{"compound": "monoclinic Mg2ZnO3", "space_group": "C2/m", "system": "biaxially strained by +1.5% in the (001) plane", "method": "rigid-ion Morse (force field)", "energy relative to the unstrained cell [meV/atom]": 4.508, "mean in-plane stress, positive in tension [GPa]": 5.036}
{"compound": "rhombohedral CuCdGe2O6", "space_group": "R3", "method": "DFT (PBE)", "net moment [μB/atom]": 0.10}
{"compound": "orthorhombic Hf2WNbO8", "space_group": "Cmmm", "method": "PET-OMat-S (machine-learned potential)", "volume [Å³/atom]": 12.7}
{"compound": "Sc2GeSiO7", "space_group": "Cm", "method": "DFT (PBEsol)", "remark": "doubtful", "hole mass (harmonic mean over directions) [m_e]": 2.961}
{"compound": "Fe2Pt3Co3", "space_group": "P4mm", "system": "+2.4% biaxial strain in the (001) plane, other dimensions held", "method": "DFT (PBEsol)", "mean distance to the nearest neighbour [Å]": 2.548, "shortest distance from Pt to its first shell of neighbours [Å]": 2.579, "longest distance from Pt to its first shell of neighbours [Å]": 2.821}
{"compound": "trigonal ScInTe3", "space_group": "P3m1", "method": "DFT-LDA", "energy of formation [eV/atom]": -0.57}
{"compound": "monoclinic WMo3S8", "space_group": "Cm", "system": "uniaxial ε_[010] = +2%, ε⊥ = 0", "method": "GFN1-xTB (tight binding)", "remark": "doubtful: it relaxed to a cell whose proportions differ from the given one's by over 8%", "energy relative to the unstrained cell [meV/atom]": 3.489, "uniaxial stress, positive in tension [GPa]": 3.107}
{"compound": "tetragonal perovskite potassium metaniobate", "system": "biaxially strained by -2.4% in the (001) plane", "experiment": "unstrained KNbO3 (rhombic, Amm2): density 4.64 g/cm³; unstrained KNbO3 (tetragonal, P4mm): a = 3.997, c = 4.064 Å (phase above 224 C)", "method": "DFT (PBE)", "lattice constant a [Å]": 3.898, "density [g/cm³]": 3.964, "mean distance to the nearest neighbour [Å]": 2.078, "shortest distance from Nb to its first shell of neighbours [Å]": 1.791, "longest distance from Nb to its first shell of neighbours [Å]": 1.994, "strain normal to the (001) plane [%]": 17.90}